Computed values

wurtzite CdSe (space group P63mc), Pb on Cd's site | r2SCAN+rVV10 | unpaired-spin count for q = +2: 0.0 | unpaired-spin count for q = +1: 1 | unpaired-spin count for q = 0: 0.0 | Pb local moment for q = +1 (PAW sphere): 0.10 μ_B
hafnium zirconate (HfZrO4) (space group P-1, #2), substitutional Re on the Hf site, an ordered alloy | DFT (r2SCAN) (remark: the spin is unsure) | unpaired-spin count for q = +3: 0.0 | unpaired-spin count for q = +2: 1 | unpaired-spin count for q = +1: 2 | unpaired-spin count for q = 0: 3 | unpaired-spin count for q = -1: 2 | unpaired-spin count for q = -3: 0.0
silicon carbodiimide nitride (Si2CN4) (space group Aea2, #41), substitutional La on the Si site | DFT (r2SCAN) | unpaired-spin count for q = +3: 0.0 | unpaired-spin count for q = 0: 1 | unpaired-spin count for q = -1: 0.0
lead zirconate titanate 50/50 (Pb2ZrTiO6) (space group R3m, #160), substitutional Sr on the Pb site, on the 3a site with 9 O neighbours at a mean 2.77 Å | DFT (r2SCAN) (remark: a lower state may be missing) | unpaired-spin count for q = +4: 0.0 | unpaired-spin count for q = +3: 1 | unpaired-spin count for q = +2: 0.0 | unpaired-spin count for q = 0: 0.0